Simulation summary

crystal; symmetry; case; method; formation energy of ionised P at the conduction-band bottom [eV]
BaGe2; Pnma; P on Ge's site; derived from HSE06, and from the study of a defect (r2SCAN, against HSE06's band edges); 0.86